DFT results

Calculations on orthorhombic PtIrSr2Ge6 [#38] with optB88-vdW yield an average DOS within approximately ±0.4 eV of the Fermi level of 0.341 states/eV per atom and a maximum phonon frequency at Γ (simulation cell) of 230.7 cm^-1.
Calculations on ZnB2O4 [C2/c] with DFT (PBEsol) yield a volume per atom of 8.0 Å³/atom.
Calculations on SrHfNiAs2 [I-4m2] with PET-OMat-S (machine-learned potential) yield a bulk modulus of 65 GPa.
With PBEsol+U, we obtain for cubic FeLaF6 [#225] (+1.6% biaxial strain in the (110) plane, other dimensions held) a highest spin magnetic moment among all atomic sites of 4.517 μB.
With vdW-DF2, we obtain for tetragonal tantalum phosphide (TaP) [#109] (-3.6% uniaxial strain along [001], other dimensions held) a strain-induced change in total energy of 18.00 meV per atom and a uniaxial stress σ (positive in tension) of -9.756 GPa.
With DFT-LDA, we obtain for Ga4As3Sb [Amm2] a volume per atom of 23.6 Å³/atom.
Calculations on tetragonal GaMg2AgO4 [#121] (+2.25% shear strain between [001] and [100]) with hybrid DFT (HSE06) yield a lowest optical-branch frequency at the BZ center (negative for an imaginary mode) of 90.69 cm^-1.
With rVV10, we obtain for monoclinic N4S5 [#4] a Voigt–Reuss–Hill shear modulus of 6.20 GPa, a Young's modulus E in the Hill approximation of 16.13 GPa and a VRH Poisson's ratio of 0.300.
Calculations on rhombohedral Sc2GeS [#166] with DFT (PBEsol) (remark: without LO-TO splitting) yield a maximum zone-center phonon frequency (no LO-TO splitting) of 304 cm^-1.
Calculations on monoclinic In2Se2S [#8] with r2SCAN+rVV10 yield an orientationally averaged effective hole mass (harmonic average) of 0.756 m_e.
With PBEsol on HSE06 bands + spin-orbit coupling, we obtain for tetragonal PbZrO4 [#119] an electron mobility averaged over all directions at 300 K of 83.23 cm² V⁻¹ s⁻¹, a μe,ab (300 K) of 91.03 cm² V⁻¹ s⁻¹ and an electron mobility parallel to c at 300 K of 67.63 cm² V⁻¹ s⁻¹.
With DFT (PBEsol), we obtain for nickel orthosilicate spinel (+3% biaxial strain in the (111) plane, other dimensions held) a net magnetic moment μ of 0.57 μB/atom.